Compound  Space group  System  Theory  Remark  Result
Zr5Sn3S  P63/mcm  neutral S vacancy, 36-atom cell  r2SCAN+D3(BJ)  doubtful: the average over energy may be far from the value at the Fermi level itself, and can even change the other way  electronic density of states near the Fermi level (within about 0.4 eV) 0.487 states/eV per atom
monoclinic Mg6PSe5  Cm  two solute atoms near each other  HSE12  doubtful: it includes the strain energy of another functional's geometry  pair interaction energy E_int (negative values indicate attraction) -2.098 eV
trigonal Cs2TcF6  P-3m1  (11-20) surface plane, 12.4 Å slab  r2SCAN  -  work function Φ 4.17 eV
monoclinic Sc6As2Te3Se  C2/m  neutral antisite Se on the As sublattice (SeAs), 36-atom supercell  PBEsol  -  electronic density of states near the Fermi level (within about 0.4 eV) 0.503 states/eV per atom
tetragonal Ca2CuO2Cl2 (calcium copper oxychloride)  I4/mmm  (100) surface plane, 3.8 Å slab  HSEsol  doubtful  work function Φ 5.41 eV
Ca2MgRh3  -  (10-10)-oriented film, thickness: approx. 10 Å, indexing: ordered cell, substitution: Ba for outermost Ca  r2SCAN  -  electronic density of states near the Fermi level (within about 0.2 eV) 0.690 states/eV per atom
monoclinic TiAl7  P2/m  neutral antisite Al on the Ti sublattice (AlTi), 32-atom cell, Ti-rich growth conditions  MACE-MPA-0 (machine-learned potential)  -  E_form 0.69 eV
monoclinic Co2Pt3Ni4  C2/m  -  PBEsol  without LO-TO splitting  maximum zone-center phonon frequency (no LO-TO splitting) 254 1/cm
monoclinic Ga3BN2As2  Cm  neutral vacancy on the Ga sublattice (VGa) (site 3 of 3), 32-atom simulation cell, with respect to the elemental phases  r2SCAN  -  E_form 1.02 eV
Sr5Ta3SbO15  P3m1  -  GAM  doubtful: it includes the strain energy of another functional's geometry  E_f -2.42 eV atom⁻¹
AgCo2NiF8  -  (010)-oriented film, ~10 Å thick, indexed on the ordered crystal's axes  HISS  not the ground state  calculated E_gap 0.44 eV
rhombohedral La5NS4  R-3m  (11-20) surface plane, 4.0 Å slab  r2SCAN+SOC  -  electronic density of states near the Fermi level (within about 0.2 eV) 0.922 states/eV per atom
orthorhombic MgLaZn2In  F222  -  MACE-MPA-0 (machine-learned potential)  -  V/N 22.9 Å3/atom
hexagonal Li2IrSi3  P6_3/mmc  -  BLYP  doubtful: it includes the strain energy of another functional's geometry  E_f -0.38 eV atom⁻¹
tetragonal Ti2NbSb  P4/mmm  -  PBEsol  -  C13 82.91 GPa; C33 278.3 GPa; C44 75.52 GPa; VRH Poisson's ratio 0.279; isotropic aggregate VP 5.690 km/s; transverse wave speed cT in a polycrystalline solid 3.153 km/s
6H-barium ruthenate  P6_3/mmc  -  TM  -  electronic density of states near the Fermi level (within about 0.4 eV) 0.665 states/eV per atom